Computed values

Si(100)-2×1 surface saturated with H–Si–Si–OH dimers, all oriented the same way within a row, C atom (bonded to 3 H and C; one of 3 alike) of intact adsorbed AlEt3, coverage 0.85 × 10¹⁴ cm⁻² by r2SCAN+rVV10 -> interatomic distance between bonded C and H atoms 1.09 angstrom, bonded C–C distance 1.54 angstrom, height h above the top non-H atom of the adsorbate-free slab 2.4 angstrom
amorphous In-Ga-Zn-O (In:Ga:Zn = 4:2:3), O atom (bonded to 1 In, 1 Ga and 1 Zn; 2.78 Å from the defect) at an O vacancy (charge +2; the missing O was bonded to 2 In and 2 Ga; nearest metals Ga at 2.3 Å, In at 2.3 Å, Ga at 2.6 Å, In at 2.6 Å and In at 3.4 Å) by LAK on r2SCAN geometries (remark: such values missed their lab check; a learned potential made the glass) -> ¹⁷O QCC (C_Q) 2.45 MHz
the gas-phase ligand exchange NbCl5 + Al(CH3)3 → Nb(CH3)Cl4 + Al(CH3)2Cl by transition-state theory with Eckart tunneling on PW6B95-D3(BJ)//ωB97X-D3(BJ) (remark: not checked against measurements; in ωB97M-V at 300 °C it's limited by collisions, so only an upper bound; overstated, as the saddle lies below the reactants) -> log10 rate constant (cm3 molecule-1 s-1, 100 °C, high-P limit) -9.5, log10 rate constant (cm3 molecule-1 s-1, 200 °C, high-P limit) -9.5, log10 rate constant (cm3 molecule-1 s-1, 300 °C, high-P limit) -9.7, log10 rate constant (cm3 molecule-1 s-1, 400 °C, high-P limit) -10.2
hexagonal InN (space group P6₃mc), slip by 1/3[1̄21̄0] on the (101̄0) plane, glide-plane interlayer distance 2.03 Å, biaxially stretched by 2% parallel to the slip plane by r²SCAN -> magnitude of the slip vector 3.618 angstrom
InGaZnO₄ (space group R3m) doped with 3.1×10²¹ cm⁻³ Lu on 25% of the In sites, Ga/Zn layer-ordered crystal, periodic neutral dopants, pristine r2SCAN cell, no SOC by r²SCAN (remark: not checked against measurements) -> VBM shift upon doping, with host-core alignment -0.017 eV, band-unfolding weight of the VBM state 99 %, atom-projected weight of Lu at the valence band edge E_V 0.2 %, CBM energy of the doped crystal relative to the pristine CBM, after alignment at the host cores 0.264 eV, Bloch spectral weight of the CB edge 95 %, lutetium character of the conduction band edge 2.7 %
gas-phase dissociative electron attachment e⁻ + GeMe3(CH2tBu) → GeMe2(CH2tBu) + CH3⁻ by PBE0-D3(BJ)//ωB97X-D3(BJ) (remark: not checked against measurements) -> thermochemical threshold at 0 K 3.35 eV
gaseous SnFI2, name: fluorodiiodotin by PBE0-D3(BJ)//ωB97X-D3(BJ) (remark: not checked against measurements; probably a little low, as the bonds to iodine come out too short) -> EA_v 3.14 eV, anion vertical electron detachment energy (VEDE) 4.01 eV
interstitial hydrogen in amorphous tin zinc oxide (Sn:Zn = 1:2), H attached to Sn at a distance of 1.75 Å, q = -1, no O closer to H than the one at 2.50 Å by r²SCAN (remark: a learned potential made the glass; this method's wavenumbers just missed their lab check) -> maximum harmonic vibrational wavenumber of H 1676 1/cm, Q_B(H) -0.40 e